Crystal & Space group & System & Method & Remark & Result \\
\hline
intermetallic TiW$_{2}$ & C2/m & (100) face, 15.7 Å slab & r2SCAN meta-GGA & doubtful: it includes the strain energy of another functional's geometry & surface formation energy 3.15 J/m^2 \\
indium gallium aluminum nitride In$_{4}$GaAlN$_{6}$ & P3m1 & neutral interstitial Ga (Ga$_{i}$), 36 atoms per supercell, pure elements as reference & SevenNet-0 (machine-learned potential) & - & formation energy E$_{f}$ 2.70 eV \\
ordered Mg$_{0.5}$Zn$_{0.5}$O & R-3m & (10-10) face, 3.5 Å slab & SevenNet-l3i5 (machine-learned potential) & - & surface formation energy 1.39 J/m^2 \\
intermetallic FeCo$_{6}$ & R-3 & - & DFT (PBEsol) & - & a 6.501 Å; lattice parameter c 6.022 Å; density ρ 9.254 g/cm³; mean nearest-neighbour distance 2.435 Å; average nearest-neighbor distance around Fe (CN = 12) 2.466 Å \\
HfSSe & Cm & nanosheet, layer count 1 & r²SCAN+D3(BJ) & doubtful & orientationally averaged effective hole mass (harmonic average) 0.227 m_e \\
L10 NiCu & P4/mmm & - & DFT (PBE) & - & mean Fermi speed 2.986 10⁵ m/s \\
AlNbO4 & Cmmm & (010) surface, 9.7 Å film & DFT (PBE) & - & E$_{vac}$ − E$_{CBM}$ 5.75 eV \\
WMo$_{2}$Ge$_{4}$Si$_{2}$ & C2/m & (001) face, 12.5 Å slab & DFT (PBE) & - & DOS within ~0.2 eV of E$_{F}$ 0.473 states/eV per atom \\
ordered Mg$_{0.75}$Zn$_{0.25}$O & P4/mmm & (110) face, 10.6 Å slab & DFT (PBEsol) & - & surface formation energy 0.94 J/m^2 \\
Sn$_{2}$Si$_{4}$C$_{5}$Ge & Cm & neutral C vacancy defect (VC) (site 4 of 5), periodic cell with 36 atoms & DFT (PBEsol) & - & DOS within ~0.4 eV of E$_{F}$ 0.043 states/eV per atom \\
HfSnSeSTe$_{2}$ & - & nanosheet & DFT (PBE) & - & DOS within ~0.4 eV of E$_{F}$ 0.257 states/eV per atom; E$_{mix}$ (reference: HfSnSe$_{2}$Te$_{2}$ and HfSnS$_{2}$Te$_{2}$ sheets of the same type) 1.342 meV per atom \\
copper diphosphide & P2$_{1}$/c & (001) face, 6.8 Å slab & DFT (PBEsol) & - & surface formation energy 1.36 J/m^2 \\
intermetallic TiMg & Pm-3m & (110) face, 7.1 Å slab & EAM (force field) & - & surface formation energy 0.95 J/m^2 \\
ordered AlSb$_{0.5}$P$_{0.5}$ & P-4m2 & neutral P vacancy defect (VP), periodic cell with 32 atoms & DFT (PBE) & - & mean outward displacement of first-shell atoms from the defect site -0.252 Å; max. displacement of host atoms 0.507 Å \\
manganese bismuth sulfide MnBi$_{2}$S$_{4}$ & R-3m & - & rev-vdW-DF2 & - & a 3.918 Å; lattice parameter c 36.94 Å; density ρ 6.097 g/cm³; mean nearest-neighbour distance 2.675 Å; average spacing between adjacent layers 12.31 Å \\
GeSi$_{3}$C$_{3}$Sn & P3m1 & substitutional Sb on the Ge site (SbGe), sublattice concentration 1/4 & RPBE & - & DOS within ~0.4 eV of E$_{F}$ 0.198 states/eV per atom \\